DFT results

compound; symmetry; system; method; remark; result
Ta; Im-3m; in tension along [211], other stresses relaxed; r2SCAN; -; "true tensile stress (at 1% tensile strain) 1.77 GPa; true tensile stress (at 2.5% tensile strain) 4.52 GPa; true tensile stress (at 5% tensile strain) 8.67 GPa; true tensile stress (at 7.5% tensile strain) 11.7 GPa; true tensile stress (at 8.8% tensile strain) 12.6 GPa; true tensile stress (at 10% tensile strain) 12.9 GPa"
amorphous InGaZnO4; -; O atom (bonded to 2 Ga and 1 Zn at 1.84 to 1.95 Å), defect-free, quenched sample 1; r²SCAN with semicore states; "such values missed their lab check; a learned potential made the glass"; quadrupole coupling C_Q of ¹⁷O 5.13 MHz
gaseous GeMe(OMe)2; -; name: dimethoxo(methyl)germanium; ωB97X-D3(BJ); -; "Hirshfeld charge on the Ge atom 0.41 e; Hirshfeld charge on the methyl ligand -0.03 e; Hirshfeld charge on each methoxo ligand -0.20 e; Hirshfeld spin population on the Ge atom 0.63; Hirshfeld spin population on the methyl ligand 0.13; Hirshfeld spin population on each methoxo ligand 0.12"
2H-MoS2; P63/mmc; Si on Mo's site; G0W0@r²SCAN + r²SCAN+rVV10 relaxation energies; "not converged with the cell's size; not checked against measurements"; transition level above valence band (-1/-2) 0.81 eV
B1 PbS; -; Ta in an interstitial position (Ta_i), with the pure elements as reservoirs; HSE06; "a lower state may be missing; an unsure finite-size correction; a hybrid suits this metal reservoir poorly; not checked against measurements"; "formation energy with Fermi level in mid gap 0.98 eV; most stable charge with Fermi level in mid gap 5 e; formation energy with Fermi level at valence band top (charge +5) -1.03 eV"
hydroxylated (-111) face of monoclinic-phase ZrO2 bearing 4.5 bridging OH groups per square nanometer; -; "surface Zr atom (bonded to 6 O; 1.8 Å below the adsorbate-free surface's top heavy atom) beside reacted XeF2 (split into Xe (with no bond to the surface) and 2 × F (on Zr)), coverage 0.75 per nm²"; PBEsol ΔSCF on r²SCAN+rVV10 geometries; "its lab check passed, but had no case like this; other products may be lower; less sure for a transition metal in a compound"; core-level Zr 3d5/2 binding-energy shift (relative to the substrate's own line) -0.01 eV
SiO2 on Si3N4; -; "N atom (bonded to 3 Si at 1.71 to 1.78 Å; 3.4 Å from the defect's centre; 3.7 Å into the amorphous Si3N4 from the interface) at an N vacancy (charge -3; 5.8 Å into the amorphous Si3N4 from the interface) in a stack"; r²SCAN ΔSCF on HSE06 geometries; "atoms' shifts narrowly missed their lab check; one small model of the interface; atoms move off their sites; not converged with the cell's size"; core-level N 1s binding-energy shift (relative to the same atom without the defect) -1.63 eV
bare RuAl(110) surface; -; "O atom (in C2CoNO3; bonded to C, and to Ru of the surface) of reacted Co(CO)3(NO) (split into C2CoNO3 (on Al and Ru) and CO (on Ru)), coverage 1.00 per nm²"; RPBE ΔSCF on r²SCAN+rVV10 geometries; "its lab check passed, but had no case like this; other products may be lower"; core-level O 1s binding energy (from the Fermi level, calibrated to one measured line) 530.90 eV
W(110) (clean surface); -; "reaction Hf(NMe2)4 → Hf(NMe2)3* + NMe2* (Hf(NMe2)4 = tetrakis(dimethylamido)hafnium) at a full inhibitor layer of ethanethiol (bound by EtSH → C2H5S* + ½ H2; 6.1 per nm²), 1.48 nm² cell, gas at 10 Pa"; transition-state theory on r²SCAN+rVV10; "not checked against measurements; from a constrained structure, not a true saddle; the inhibitors move aside, over an unknown barrier; with estimated vibrations"; "log10 of the prefactor of the reaction from the adsorbed state in s⁻¹ (250 °C) 8.2; log10 of the rate constant of the reaction from the adsorbed state in s⁻¹ (250 °C) -26.7"
zinc-blende InAs; F-43m; Sc substitutional on In (Sc_In), neutral, 1e20 defects/cm³; r²SCAN + T-matrix and Boltzmann transport; "this method missed its lab check; the host's gap nearly or wholly closes in this functional"; "mean phonon-defect scattering rate from the force-constant change alone (0.5 THz) 0.12 ns⁻¹; mean phonon-defect scattering rate from the force-constant change alone (1 THz) 4.1 ns⁻¹; mean phonon-defect scattering rate from the force-constant change alone (1.5 THz) 28 ns⁻¹; mean phonon-defect scattering rate from the force-constant change alone (2 THz) 19 ns⁻¹"
Hf0.5Zr0.5O2, polar orthorhombic phase (Pca21); -; (001) film at -3% biaxial strain, one quasi-random Hf16Zr16O64 cell; LDA; not checked against measurements; theoretical band gap 3.94 eV
H/O/TiN(111) with a full O layer on the next-layer N sites and an H:O ratio of 1:3, H sitting on O; -; butanal adsorbed, 0.93 nm² cell, gas at 10 Pa; transition-state theory on r²SCAN+rVV10; not checked against measurements; log10 of the equilibrium fractional coverage by the intact molecule, ignoring reactions (250 °C) -6.3
Ir; Fm-3m; Ti_Ir + N_i defect complex, 108-site supercell, 4.22 Å apart, sharing 1 host neighbour, N beside 4 Ir; r2SCAN; not checked against measurements; binding energy (positive if they attract) 0.053 eV
Se–Hg pair (neutral atoms, isolated); -; lowest electronic state found, head-on collision, by centre-of-mass energy; scalar-relativistic PBE0; not checked against measurements; "distance of closest approach (at 1 eV) 2.018 Å; distance of closest approach (at 3 eV) 1.879 Å; distance of closest approach (at 10 eV) 1.670 Å; distance of closest approach (at 30 eV) 1.441 Å; distance of closest approach (at 100 eV) 1.175 Å; distance of closest approach (at 300 eV) 0.941 Å"
oxygen-deficient Y-doped rutile TiO2 (2 Ti-site Y and 1 O vacancy in 8 f.u.); -; lowest arrangement found, (101) film clamped to the lattice of RuO2, space group P1; DD-PBE0 on r²SCAN+rVV10 geometries; "not checked against measurements; the rutile cell is partly reconstructed"; theoretical band gap 4.22 eV
methylated amorphous SiO2 (a model of SiOCH), with 2.8 Si-CH3 and 1.4 OH per nm²; -; tetrakis(dimethylamido)molybdenum adsorbed, 1.45 nm² cell; ωB97M-V//r²SCAN+rVV10; "not checked against measurements; one patch of a glass that a learned potential made; the slab may have a lower form"; molecular adsorption energy (negative if bound) -0.92 eV
gas-phase reaction MoOF4 + Si(OH)(OSiH3)3 → MoO(OH)F3 + SiF(OSiH3)3; -; "second reactant: a molecular model of a lone silanol; surface modeled: silica"; ωB97X-D3(BJ); -; "Mo-F distance (reacting bond in the first reactant) 1.84 Å; Mo-F Mayer bond order (reacting bond in the first reactant) 0.90; Hirshfeld charge on the Mo in the first reactant 1.13 e; Si-O distance (reacting bond in the second reactant) 1.63 Å; Si-O Mayer bond order (reacting bond in the second reactant) 1.34; Hirshfeld charge on the Si at the reaction site in the second reactant 0.61 e"
corundum-type Ga2O3; -; As substitutional on O (As_O), charge -1, no free-carrier scattering, averaged over directions; PBEsol (partly with r²SCAN force constants) + T-matrix and Boltzmann transport; "the same calculation in r2SCAN missed its lab check on dopants that give free carriers; the defect's scattering is probably a little low"; "lattice thermal conductivity at 300 K (1e17 defects/cm³) 15.2 W/(m K); lattice thermal conductivity at 300 K (1e18 defects/cm³) 15.2 W/(m K); lattice thermal conductivity at 300 K (1e19 defects/cm³) 14.4 W/(m K); lattice thermal conductivity at 300 K (1e20 defects/cm³) 10.7 W/(m K); lattice thermal conductivity at 300 K (1e21 defects/cm³) 5.28 W/(m K)"
polar orthorhombic (Pca21) HfO2 with Sc on 12.5% of the cation sites and F on 6.25% of the anion sites; -; stress-free, one quasi-random Hf28Sc4O60F4 cell, single domain, axis 1 the long one and 3 along the polarization as counted from fluorite; r²SCAN+rVV10; not checked against measurements; "piezoelectric constant d33 -1.6 pm/V; piezoelectric constant d31 -2.5 pm/V; piezoelectric constant d32 -2.0 pm/V; piezoelectric constant d15 -2.8 pm/V; piezoelectric constant d24 5.6 pm/V; piezoelectric constant d33,f of a clamped film (along c) -2.98 pm/V"
gaseous Sc(NH2)3⁻; -; doublet, anion of: triamidoscandium; ωB97X-D3(BJ); the ion is at best metastable; zero-point energy 1.917 eV
Cu(111) (clean surface); -; MoOCl4 adsorbed, 0.88 nm² cell; transition-state theory on optB88-vdW//r²SCAN+rVV10; not checked against measurements; "Arrhenius activation energy of molecular desorption (250 °C) 2.15 eV; log10 of the rate constant of molecular desorption in s⁻¹ (150 °C) -8.6; log10 of the rate constant of molecular desorption in s⁻¹ (250 °C) -3.7; log10 of the rate constant of molecular desorption in s⁻¹ (350 °C) -0.4; log10 of the rate constant of molecular desorption in s⁻¹ (450 °C) 2.0"
Mg-Ta co-doped wurtzite AlN with 25% Mg and 12.5% Ta on the cation sites; -; (0001) film at +2% biaxial strain, one quasi-random Al30Mg12Ta6N48 cell, lowest unconstrained path found for polarization reversal in 48 formula units; HSE06 on r²SCAN+rVV10 geometries; -; theoretical band gap (at the transition state) 2.95 eV
cubic zinc-blende AlN with 12.5% of the cations substituted by Ca and 12.5% by Ge; -; stress-free, one quasi-random Al36Ca6Ge6N48 cell; r²SCAN+rVV10; -; volume per cation site 22.42 Å³
second intermediate in the aqueous cleavage of the Si-O bond of SiF3-OB(OH)2 (a cluster model of borosilicate glass) by H3PO4; -; "3 further explicit waters, etchant at 1 mol/L, associative path; at this point: adduct"; B3LYP-D4/C-PCM; -; Si-O distance (bond to the leaving group) 1.747 Å
ScAl; Pm-3m; V_ScV_Al; r2SCAN; "not checked against measurements; uses lower magnetic states in which it wasn't relaxed"; "migration volume 3.8 Å³; Vineyard attempt frequency 44 THz; magnitude of the saddle's imaginary frequency 2.4 THz"
Σ11 (110)/(-7 -7 12)[1-10] asymmetric tilt grain boundary in bcc Mo; -; -; RPBE; not checked against measurements; work of separation 3.55 J/m²
TiSi2; Fddd; vacancy-assisted Ni migration, on Si's site, paired with a vacancy of Si, axes a < b < c; PBEsol on r²SCAN geometries; "not checked against measurements; activation energies built on it missed their lab check"; "migration barrier (along [1-10]) 0.81 eV; upper bound on the migration barrier (in all three dimensions) 0.89 eV; top of the highest hop in which the guest moves (above the lowest guest-vacancy pair) 0.63 eV"
gas-phase dissociative ionization e⁻ + Al(allyl)Me2 → AlMe2⁺ + allyl + 2 e⁻; -; -; r²SCAN-D4//ωB97X-D3(BJ); not checked against measurements; thermochemical threshold energy at 0 K 8.94 eV
zinc blende GaN with Zn on 12.5% of the cation sites and Ti on 12.5% of the cation sites; -; stress-free, one quasi-random Ga36Zn6Ti6N48 cell; PBEsol; not checked against measurements; lattice constant a 4.517 Å
bare Ru(0001); -; "band of the skeletal bend at Ru bonded to C and 9 Ru (mixed with the skeletal bend at CH2 bonded to C and three Ru; antisymmetric Ru-C stretch of CH2 bonded to C and three Ru; one mode per cell) at the reacting site before the step Et* + H* → C2H6 (earlier: C2H6 dissociates at a bond to H), 1.0 nm² cell"; PBEsol; such values missed their lab check in r2SCAN+rVV10; harmonic wavenumber 339 cm-1
the gas-phase reaction Si(NMe2)(OMe)3 → Si(OMe)3 + NMe2; -; -; a collision-limit estimate on ωB97M-V//PBE0-D3(BJ); not checked against measurements; "log10 of an upper bound on the high-pressure rate constant in s⁻¹ (200 °C) -28.1; log10 of an upper bound on the high-pressure rate constant in s⁻¹ (300 °C) -19.8; log10 of an upper bound on the high-pressure rate constant in s⁻¹ (400 °C) -13.9"
bare NiAl(110) surface; -; "N atom (in C6H18N3Si; bonded to 2 C and Si) of reacted SiH(NMe2)3 (split into C6H18N3Si (on Al and Ni) and H (on Ni)), coverage 1.08 per nm²"; r²SCAN ΔSCF on r²SCAN+rVV10 geometries; "not checked against measurements; other products may be lower; the hole is probably overscreened in this small cell"; "core-level N 1s binding-energy shift (relative to N bonded to 2 C and Si in gaseous SiH(NMe2)3, after adding the adsorbate-free surface's work function) -0.10 eV; final-state (screening) part of the N 1s shift (relative to N bonded to 2 C and Si in gaseous SiH(NMe2)3, after adding the adsorbate-free surface's work function) -1.76 eV"